DFT results

Task: estimate the r2SCAN result for Sc8Hf3TaN12 (space group C2/m).
Answer: bulk modulus K 239 GPa

Task: estimate the r2SCAN result for GaBa₂PSe₂ (011) (space group Pnma, no. 62).
Answer: γ_surf 0.52 J/m2

Task: estimate the Boltzmann equation in r2SCAN result for V₃Na₈KO₃S₉ (space group Cmc2₁, no. 36).
Answer: ratio of coherence conductivity κ_c to total lattice thermal conductivity κ_L at 300 K (BTE with the r2SCAN functional) 44.44 % and mean relative phonon linewidth at 300 K (BTE, r2SCAN) 7.52 %

Task: estimate the a fit to the RPA's screening (on r2SCAN's bands) result for Cu2MgZrO4 (space group P2/m).
Answer: range-separation parameter of the model dielectric function 1.35 Å⁻¹

In experiments on AlCuTe2 (I-42d), the band gap is 2.06 eV (chalcopyrite, 300 K).
Q: What does an optimally tuned hybrid with spin-orbit coupling give for AlCuTe₂ (space group I4̄2d, no. 122)?
A: The theoretical VBM–CBM gap is 2.15 eV.

Q: What does r2SCAN give for W₅B₄C₃ (space group P6̄m2, no. 187) (wavelength: 633, thickness: 10)?
A: The smallest principal plasma frequency ħω_p is 1.89 eV, the second-largest principal plasma energy ħω_p as a fraction of the largest is 1, the 633 nm reflectivity is 46 %, the plasmonic FOM (−Re ε/Im ε) at 633 nm is 0.00, the color coordinate L* is 73 and the a* is 3.

Q: What does r2SCAN give for the (110) surface of ZrNb9 (space group P4/m)?
A: The γ_surf is 2.22 J/m2.

Q: What does r2SCAN give for ZnGaO(PO4) (space group Pnnm)?
A: The magnetic moment per atom is 0.00 μ_B/atom.

Task: estimate the r2SCAN+U result for CuCsO (101) (space group Pnma, no. 62).
Answer: γ_surf 0.28 J/m2

Task: estimate the HSE06 result for CsLuSeO₃Br₂ (space group P2₁/c, no. 14).
Answer: magnetic moment per atom 0.00 μ_B/atom

Q: What does r2SCAN+rVV10 give for Al₃Y₃La₃LiSe₁₄ (space group P1, no. 1)?
A: The G is 27 GPa and the Young's modulus E is 70 GPa.

Task: estimate the HSE06 result for NaLa2Ga3GeAs4O2 (space group P21/m).
Answer: theoretical smallest direct gap 0.75 eV, mass density 5.32 g/cm^3 and formation energy with respect to competing phases 4 meV per atom

Task: estimate the r2SCAN+rVV10 result for Be₂MoC₂ (space group P3̄m1, no. 164).
Answer: magnetic moment per atom 0.00 μ_B/atom

Q: What does PBEsol, quasi-harmonic to first order give for NiTi₂B₂ (space group Cmmm, no. 65)?
A: The PBEsol coefficient of linear thermal expansion (CLTE) at 300 K, averaged over the three axes is 6.9 ppm/°C, the mean linear CTE (300–1000 K, PBEsol) is 8.4 ppm/°C, the average Grüneisen parameter at 300 K (PBEsol) is 1.46 and the α_V B_T (300 K, PBEsol) is 4.41 MPa/K.

Q: What does a model fitted to full electron-phonon transport (PBEsol, on bands fitted to HSE06's) give for TlRbO₂ (space group R3̄m, no. 166) (carriers: electrons)?
A: The maximum n-type power factor (direction-averaged, from a model fitted to full matrix elements) is 3.2 μW/(cm K²).

Task: estimate the r2SCAN result for Al₂LiAsS₂ (001) (space group I4̄m2, no. 119) (remark: may be polar).
Answer: γ_surf 1.33 J/m2

Task: estimate the Boltzmann equation in PET-MAD, on a structure that the potential relaxed and DFT didn't result for VNaCs₂O₄ (space group P2₁/m, no. 11) (temperature: 300).
Answer: Tr(κ_L)/3 at 300 K (BTE, ML interatomic potential) 0.82 W m⁻¹ K⁻¹, highest principal lattice thermal conductivity at 300 K from the Peierls–Boltzmann equation with a machine-learned force field 0.88 W m⁻¹ K⁻¹, κ_L along the lowest-κ direction at 300 K (MLIP, BTE) 0.73 W m⁻¹ K⁻¹, κ_L anisotropy (max/min) at 300 K from the phonon BTE with an ML potential 1.21, average lattice thermal conductivity without isotope scattering at 300 K from the Boltzmann transport equation with a machine-learned interatomic potential 0.82 W m⁻¹ K⁻¹ and average phonon broadening relative to mode frequency at 300 K from the BTE with a machine-learning force field 6.27 %

Q: What does PBEsol, with HSE06's band energies give for CuBS₂ (space group I4̄2d, no. 122) (carriers: holes)?
A: The ρ_acoustic/ρ_total for holes, to the nearest 5% is 10 % and the hole DOS effective mass from the HSE06 band structure is 0.79 mₑ.

Q: What does r2SCAN give for GaZr6N4 (space group Cmcm)?
A: The bulk modulus K is 194 GPa.

Q: What does r2SCAN give for Al₂In₄AgLi₅Te₁₂ (space group I4̄, no. 82)?
A: The cell volume per atom is 32.4 Å³ per atom.

Q: What does r2SCAN+rVV10 give for Al₂BeTe₄ (111) (space group Amm2, no. 38)?
A: The γ_surf is 0.29 J/m2.

Q: What does r2SCAN+rVV10 give for NiAs-type ScTe (space group P63/mmc)?
A: The G is 39 GPa and the Young's modulus E is 98 GPa.

Task: estimate the r2SCAN result for YSm₅N₄ (space group P2/c, no. 13).
Answer: bulk modulus K 92 GPa

Q: What does r2SCAN give for Al₂SrO₄ (100) (space group C2, no. 5)?
A: The γ_surf is 1.46 J/m2.

Task: estimate the phonons at Γ and the response to a field (r2SCAN) result for Pb2TeS (space group Pmn21) (temperature: 900, bands: hse06, carriers: holes, doping: 19).
Answer: DC dielectric constant specified in the AMSET settings 99.7 and effective energy of the polar optical phonons 18 meV

Q: What does HSE06+D3 give for LiBeN (space group P63/mmc)?
A: The E_f is -1.00 eV/atom.

Q: What does Meep, on r2SCAN+rVV10 with the gap of HSE06 give for In4GaN5 (space group I-4)?
A: The extinction ratio of the wire-grid polariser at a wavelength of 193 nm is 35.9 dB and the wire grid polarizer transmission (193 nm) is 25 %.

Q: What does r2SCAN+U give for FeSrP₂O₇ (space group P2₁/c, no. 14)?
A: The maximum local moment m_max is 3.40 Bohr magnetons, the magnetization is 0.00 T and the E(lowest non-FM order) − E(FM) is -1 meV per magnetic atom.

Task: estimate the r2SCAN, from the Fermi surface result for Mo₂C (space group Pn3̄m, no. 224).
Answer: ⟨ħω_p⟩ 5.02 eV

Task: estimate the r2SCAN result for SrLaO₄ (space group Cm, no. 8).
Answer: mass density 4.85 g/cm^3, formation energy with respect to competing phases 90 meV per atom and cohesive energy (E_coh) 5.38 eV/atom

Task: estimate the r2SCAN result for LiMgZnNb3N6 (space group C2).
Answer: mass density 6.11 g/cm^3, formation energy with respect to competing phases 130 meV per atom, cohesive energy (E_coh) 5.36 eV/atom and DOS(E_F) 0.30 per eV per atom

Task: estimate the r2SCAN result for GaInP₂ (space group Pna2₁, no. 33).
Answer: bulk modulus K 77 GPa